According to r²SCAN+rVV10, TaW8(211) [#139] has a workfunction of 4.52 eV.

According to PBEsol, Ta4N5(001) [#87] has a workfunction of 3.14 eV.

According to r2SCAN, Ti2CdC MAX phase(10-10) has a workfunction of 3.88 eV.

According to r2SCAN, LaNiSb(11-24) [#194] (NSP calculation) has a workfunction of 3.12 eV.

According to PBEsol, ZrTaN(110) [#129] has a workfunction of 3.85 eV.

At the vdW-DF3-opt2 level, Sr4Te3(01-15) [#166] shows a workfunction of 2.83 eV.

According to r2SCAN, HoRuSi2(100) [#11] has a workfunction of 3.19 eV.

At the r2SCAN level, FeB-type TiB(211) shows a workfunction of 3.80 eV.